Computed values

We ran MACE-MPA-0 (machine-learned potential) on Ni<sub>3</sub>Sr<sub>2</sub>O<sub>5</sub> (Immm, No. 71) (remark: without LO-TO splitting) and found that its highest zone-center phonon is 453 cm-1.
When Au2TeBr6 (R-3) is calculated with r2SCAN+D3(BJ) (remark: without LO-TO splitting), the highest zone-center phonon is 181 cm-1.
We ran PET-OMat-S (machine-learned potential) on Zr4NiIrGe2Si2 (Cm) (remark: without LO-TO splitting) and found that its highest zone-center phonon is 420 cm-1.
We ran r2SCAN+D3(BJ) on C<sub>8</sub>H<sub>7</sub>BrO<sub>2</sub> (P-1, No. 2) (remark: without LO-TO splitting) and found that its highest zone-center phonon is 3204 cm-1.
When Au<sub>3</sub>ZrSr<sub>2</sub>Sb<sub>4</sub> (P-4m2, No. 115) is calculated with MACE-MPA-0 (machine-learned potential) (remark: without LO-TO splitting), the highest zone-center phonon is 169 cm-1.
When ZnScMg<sub>2</sub> (I4/mmm, No. 139) is calculated with PET-OMat-S (machine-learned potential) (remark: without LO-TO splitting), the highest zone-center phonon is 242 cm-1.
When Cu<sub>2</sub>BeSiTeSe<sub>3</sub> (P1, No. 1) is calculated with PET-MAD-S 1.6 (machine-learned potential) (remark: without LO-TO splitting), the highest zone-center phonon is 464 cm-1.
We ran DFT-PBEsol on HfSi<sub>5</sub>N<sub>8</sub> (I-4, No. 82) (remark: without LO-TO splitting) and found that its highest zone-center phonon is 957 cm-1.